Q: What does r2SCAN+rVV10+SOC give for PdLa2Ca [Pnma]?
A: The N(E) within ~0.4 eV of EF is 1.051 states/eV per atom.

Q: What does PBEsol give for La5Ga2 [C2/c]?
A: The N(E) within ~0.4 eV of EF is 1.208 states/eV per atom.

Q: What does PBEsol give for Sn2Zn3Pt2 [P63/mmc]?
A: The N(E) within ~0.4 eV of EF is 0.272 states/eV per atom.

Q: What does HSEsol give for a nickel dopant on an indium site (NiIn) (6-fold site) in In3Pd2 [P-3m1] (1-in-18 replacement)?
A: The N(E) within ~0.4 eV of EF is 0.293 states/eV per atom.